DFT results

## Ta<sub>2</sub>RuNiSn<sub>2</sub> intermetallic in I-42d, (1 1 0) face, slab thickness = 4.3 Å
DFT-PBEsol results
specific surface energy: 2.0 J m-2

## magnesium lanthanum manganese oxide MgLa<sub>2</sub>MnO<sub>6</sub> in R-3, (11-20) face, slab thickness = 8.2 Å
hybrid DFT (HSE06) results
specific surface energy: 1.2 J m-2